At the HSE06 on r2SCAN+rVV10 geometries level, an M-phase (P21/c) HfO2 (101) film with 7 layers of metal ions and vacuum on both sides (clean surface) (remark: not checked against measurements) shows a surface energy (mean of both faces) of 1.7 J/m2, an energy relative to the bulk monoclinic (P21/c) phase of 618.1 meV per cation and a magnitude of the difference between its faces' vacuum levels of 0.00 eV.